At the PBEsol level, InAuO2 in P63/mmc shows a calculated VBM–CBM gap of 0.00 eV.
At the HSE06 level, Rb2Na2HgAs2 in R-3m (on the lattice of K2Na2HgAs2) shows a mean nearest-neighbour distance of 2.913 Å and an average nearest-neighbor distance at the 10-coordinate Rb site of 3.582 Å.
According to r2SCAN, Ag2In2TeSe3 in C2 has a formation energy of -0.49 eV per atom.
At the PBEsol level, trigonal CaCu2ScSi2 in P-3m1, #164 shows a formation energy of -0.58 eV per atom.